Calculated properties

Formula & Symmetry & Functional & Result \\
\hline
VMnFe$_4$Si$_2$ & I4$_1$/amd, no. 141 & PBE & largest local moment 2.62 Bohr magnetons; net magnetization 0.52 T; abs(P(E$_F$)) 93 %; energy change from FM to the most stable non-FM ordering 99 meV per magnetic atom \\
Cs$_2$LiVF$_6$ & I4/mmm, no. 139 & r²SCAN+rVV10 & G 13 GPa; tensile modulus 34 GPa \\